## LaIrP [P6$_3$/mmc]
r2SCAN meta-GGA results
Drude ħω_p (rms average over x, y and z): 4.636 eV
basal-plane Drude plasma energy ħω_p: 5.307 eV
Drude plasma frequency for light polarized along c: 2.856 eV
product of resistivity and electron mean free path, averaged over directions: 11.88 10⁻¹⁶ Ω m²
resistivity–mean free path product in the basal plane: 9.750 10⁻¹⁶ Ω m²
c-axis resistivity scaling figure of merit (ρ$_{0λ}$): 21.06 10⁻¹⁶ Ω m²

## Sr2FeNbO6 [Fm-3m]
GGA-PBEsol results
remark: not the ground state
calculated energy band gap: 0.00 eV
experiment: band gap 2.06 eV (cubic double perovskite)

## Mo$_2$SnPbO$_8$ [P2$_1$]
DFT-LDA results
directionally averaged hole effective mass (harmonic mean): 2.619 m0

## TaTi4CN4 [P3m1]
PBEsol+SOC results
remark: doubtful: the run may have ended in a false, metastable or unconverged electronic or spin state
density of states within about 0.2 eV of the Fermi energy: 0.690 states/eV per atom
highest spin magnetic moment among all atomic sites: 0.513 Bohr magnetons

## ordered Rb$_2$S$_{0.5}$Te$_{0.5}$ [R$\bar{3}$m]
TASK results
remark: doubtful
directionally averaged hole effective mass (harmonic mean): 3.638 m0

## Na3Ag2AuF6 [C2/m]
r2SCAN meta-GGA results
calculated energy band gap: 2.37 eV

## MgIn2SnAs4 [I-42m], at 1 GPa
PBE0+SOC results
remark: without LO-TO splitting
highest optical phonon frequency at Γ: 298 1/cm

## ZrS$_2$ (zirconium disulphide) [R$\bar{3}$m], -1% biaxial strain in the (0001) plane
rev-vdW-DF2 results
calculated lowest direct band-gap energy E$_{dir}$: 1.563 eV